Calculated properties

## hexagonal LiMg5 in P-62m, No. 189
DFT-PBE results
remark: doubtful
Drude plasma energy (along c): 6.534 eV
resistivity times mean free path, ρλ (along c): 11.04 10⁻¹⁶ Ω m²